Simulation summary

| Crystal | Case | Theory | Remark | Reaction energy of filling the O vacancy (negative if favourable) (from ½N2, charge +2 when empty and -1 when filled, Fermi level at the conduction band minimum) [eV] |
|---|---|---|---|---|
| N_O in low-density a-InGaZnO$_4$ (4.75 g/cm³) | mean over sites | HSE06 hybrid DFT | a learned potential made the glass; not checked against measurements, and a related check on crystals missed; the sites that gave a value needn't be typical | -0.41 |